DFT results

compound, space group, functional, result
C4H8BF4LiO, P2_1/c, r2SCAN+rVV10, 11 component of the elastic stiffness tensor in Voigt notation 18.5 GPa; 12 component of the elastic stiffness tensor in Voigt notation 7.8 GPa; 13 component of the elastic stiffness tensor in Voigt notation 6.9 GPa; 22 component of the elastic stiffness tensor in Voigt notation 27.8 GPa; 23 component of the elastic stiffness tensor in Voigt notation 7.3 GPa; 33 component of the elastic stiffness tensor in Voigt notation 19.9 GPa
Zr2Pt2InBi, I-42d, r²SCAN, 11 component of the elastic stiffness tensor in Voigt notation 204 GPa; 12 component of the elastic stiffness tensor in Voigt notation 99.0 GPa; 13 component of the elastic stiffness tensor in Voigt notation 97.2 GPa; 33 component of the elastic stiffness tensor in Voigt notation 200 GPa; 44 component of the elastic stiffness tensor in Voigt notation 63.8 GPa; 66 component of the elastic stiffness tensor in Voigt notation 63.6 GPa
Fe2VTe4, C2/m, r²SCAN, 44 component of the elastic stiffness tensor in Voigt notation 28.4 GPa; 55 component of the elastic stiffness tensor in Voigt notation 14.1 GPa; 66 component of the elastic stiffness tensor in Voigt notation 10.7 GPa; 15 component of the elastic stiffness tensor in Voigt notation 4.4 GPa; 25 component of the elastic stiffness tensor in Voigt notation 10.3 GPa; 35 component of the elastic stiffness tensor in Voigt notation 17.2 GPa
MnFe5(PO4)6, P1, r2SCAN+U, 44 component of the elastic stiffness tensor in Voigt notation 52.8 GPa; 55 component of the elastic stiffness tensor in Voigt notation 43.2 GPa; 66 component of the elastic stiffness tensor in Voigt notation 42.5 GPa; 14 component of the elastic stiffness tensor in Voigt notation 1.2 GPa; 15 component of the elastic stiffness tensor in Voigt notation -14.5 GPa; 16 component of the elastic stiffness tensor in Voigt notation 6.4 GPa